First-principles data

MgGaAlO4 (P4122) was studied in r²SCAN, where its square of the largest thickness-shear coupling factor k equals 0.0 %, its thin-film piezo coefficient e31f (max.) equals 0.00 C m⁻² and its maximum harvesting FOM (e_31,f)²/(ε_0ε_r) equals 0 GPa.